compound  symmetry  system  method  mean atomic volume [Å^3/atom]
Mg2AgZn2Hg  C2/m, #12  +2.25% biaxial strain in the (001) plane  WC  18.2